CaScSe2 in P4/mmm was studied in r2SCAN meta-GGA, where its resistivity times mean free path, ρλ (in the basal plane) equals 17.14 10⁻¹⁶ Ω m² and its resistivity times mean free path, ρλ (along c) equals 18.81 10⁻¹⁶ Ω m².
HfNb2Al in P4/mmm (same cell size and shape as TaNb2Al) was studied in DFT (PBEsol), where its resistivity times mean free path, ρλ (in the basal plane) equals 10.36 10⁻¹⁶ Ω m² and its resistivity times mean free path, ρλ (along c) equals 8.977 10⁻¹⁶ Ω m².
Within DFT (PBEsol), Sc2TiGa in P4/mmm (same cell size and shape as Sc2HfGa) is found to have a resistivity times mean free path, ρλ (in the basal plane) of 10.46 10⁻¹⁶ Ω m² and a resistivity times mean free path, ρλ (along c) of 20.75 10⁻¹⁶ Ω m².
MgRh2PtB in P4/mmm was studied in DFT (PBEsol), where its resistivity times mean free path, ρλ (in the basal plane) equals 9.863 10⁻¹⁶ Ω m², its resistivity times mean free path, ρλ (along c) equals 12.66 10⁻¹⁶ Ω m², its Poisson's ratio (Hill average) equals 0.298, its longitudinal speed of sound in a polycrystal equals 5.515 km/s, its transverse speed of sound in a polycrystal equals 2.961 km/s and its elastic Debye temperature equals 412.2 K.